Calculated properties

CsBiS2 (R3m, no. 160) was studied in hybrid DFT (HSE06), where its average electron effective mass equals 0.25 m₀.

Cs2AsOF5 (I4mm, no. 107) was studied in DFT-PBEsol, where its average electron effective mass equals 0.86 m₀.

NaHgBiBr3Cl3 (P1) was studied in DFT (r2SCAN) (remark: doubtful: two programs disagree under PBEsol), where its average electron effective mass equals 1.55 m₀.

Within DFT (LDA), TaRhGe (F-43m, no. 216) is found to have an average electron effective mass of 0.23 m₀.